First-principles data

α-cristobalite SiO2(101) with 4.9 single silanols per nm², C atom (in a molecule with no bond to the surface; bonded to 2 H, N and C) of intact adsorbed BuNH2, coverage 0.61 per nm² by r2SCAN+rVV10 => distance from C to its nearest bonded H neighbour 1.09 angstrom, length of the longest carbon–hydrogen bond 1.10 angstrom, r(C-N) 1.48 angstrom, d_C-C 1.52 angstrom, height relative to the topmost heavy atom of the surface before adsorption 1.4 angstrom